Within PET-OMAD-S (machine-learned potential), the SbSeTe(100) surface [C2/m] (6.3-Å-thick slab) is found to have a specific surface energy of 0.18 J/m^2.
Within HSE06, neutral O at an interstitial site in GaI4Y [C2/m] (36-atom host supercell) is found to have a calculated largest Eg near the Fermi energy of 1.697 eV and a calculated E_LUMO − E_HOMO of 1.697 eV.
Within HSE06, the Al2InN5Sc2(010) surface [Imm2] (8.8-Å-thick slab) is found to have a calculated band gap Eg of 2.73 eV.
A neutral P vacancy (site 3 of 3) in Ga6P3As2Sb [Pmm2] (24-atom cell) was studied in r²SCAN, where its mean radial displacement of the defect's first coordination shell (positive outward) equals -0.093 Å and its maximum displacement of a host atom from its unrelaxed position equals 1.102 Å.
Within rev-vdW-DF2, a neutral Sn vacancy (site 2 of 3) in Sn3Si7 [Imm2] (30-atom cell, Sn-rich) (remark: doubtful: it includes the strain energy of another functional's geometry) is found to have a ΔEf of 0.34 eV.
Neutral B on the Al site in AlB8Mg3 [P6/mmm] (48-atom supercell, referenced to the pure elements) was studied in optB88-vdW (remark: doubtful: it includes the strain energy of another functional's geometry), where its ΔEf equals 2.87 eV.
Within LDA, Te substituting for I in AuI [Cmme] (1 in 16) (remark: doubtful: the moment doesn't fit the electron count, so bands are partly filled on this k-mesh) is found to have a total magnetic moment per cell of 0.750 μ_B and a largest local magnetic moment (spin contribution) of 0.459 μ_B.
Within GGA-PBEsol, a neutral Ni-on-Ti antisite in TiRh2Ni [P4/mmm] (32-atom cell) is found to have an electronic DOS in a window of about ±0.4 eV centered on the Fermi energy of 1.061 states/eV per atom, a spin polarisation near the Fermi level of -2.40 %, a total magnetic moment per cell of 1.395 μ_B and a largest local magnetic moment (spin contribution) of 0.472 μ_B.
Hf substituting for Sr in Ba3Sr2In4 [P-3m1] (1 in 8) was studied in r²SCAN, where its ΔE_sub equals 1.85 eV.
Cs2F6Sn [Fm-3m] was studied in SevenNet-0 (machine-learned potential), where its enthalpy of formation equals -2.74 eV per atom.
Within r²SCAN, Ag2Cu3Pt [Cm] is found to have an a-axis length of 4.726 Å, a unit-cell edge length b of 2.728 Å and a c of 13.30 Å.
Mg incorporated on the Ag sublattice in Ag2F5Mn [C2/c] (1/8 substitution) was studied in r²SCAN (remark: doubtful: two programs disagree under PBEsol), where its ΔE_sub equals -5.27 eV.